Computed values

HfNbSi [Ima2] by OFR2 => N(E) within ~0.2 eV of EF 0.573 states/eV per atom
VFeCoIn [F-43m] by optB88-vdW+SOC (remark: not the ground state) => N(E) within ~0.2 eV of EF 0.824 states/eV per atom, maximum local spin moment 0.709 μB, largest absolute orbital contribution to an atom's magnetic moment 0.009 μB
Au₂HfSc [I4/mmm], constrained to the ScHfIr₂ lattice by LAK => N(E) within ~0.2 eV of EF 0.799 states/eV per atom, mean carrier speed at the Fermi energy 5.102 10⁵ m/s
Hf₅BN₄ [I4/m], at 1.5 GPa by HSE06 => N(E) within ~0.2 eV of EF 0.211 states/eV per atom
Ga₂Al₃PBi₄ [R3m] by rSCAN => N(E) within ~0.2 eV of EF 0.037 states/eV per atom
Sc₂AsS [R-3m] by LAK => N(E) within ~0.2 eV of EF 0.386 states/eV per atom, mean carrier speed at the Fermi energy 6.132 10⁵ m/s
Al₂InIr₃ [P4/mmm] by HSE12s => N(E) within ~0.2 eV of EF 0.209 states/eV per atom
Ga₂NiRh₃ [Cmmm] by HISS => N(E) within ~0.2 eV of EF 0.159 states/eV per atom, spin polarization P close to the Fermi level -21.89 %, maximum local spin moment 1.415 μB
GaPt₄Cd₃ [I4/mmm] by r2SCAN => N(E) within ~0.2 eV of EF 0.242 states/eV per atom
TaPt2SSe5 [P3m1], at 3 GPa by rVV10 => N(E) within ~0.2 eV of EF 0.330 states/eV per atom
Sn₂TaS₂Se₄ [P3m1] by PBEsol => N(E) within ~0.2 eV of EF 0.312 states/eV per atom
dinickel germanide (Ni₂Ge) [P6₃/mmc], biaxial ε∥ = -2%, (0001) plane by HSE06 => N(E) within ~0.2 eV of EF 0.385 states/eV per atom, energy difference ΔE with respect to the unstrained lattice 12.74 meV per atom, mean in-plane stress σ∥ (positive = tensile) -8.869 GPa
GaRu₂P [P4/mmm], constrained to the Ru₂AlP lattice by PBEsol => N(E) within ~0.2 eV of EF 0.195 states/eV per atom, mean carrier speed at the Fermi energy 7.875 10⁵ m/s, polarization-averaged intraband plasma energy 6.306 eV, ab-plane unscreened plasma frequency 6.730 eV, ωp ∥ c 5.359 eV, orientation-averaged ρλ product 12.18 10⁻¹⁶ Ω m²
WNb₄ [I4/m] by vdW-DF3-opt2 => N(E) within ~0.2 eV of EF 1.142 states/eV per atom
Nb₂PdS₄Se₂ [C2/m], +1% uniaxial deformation along [010] by LDA => N(E) within ~0.2 eV of EF 0.176 states/eV per atom
Al₃B₂P₃Sb₂ [R3m] by rMS-RPBEl => N(E) within ~0.2 eV of EF 0.116 states/eV per atom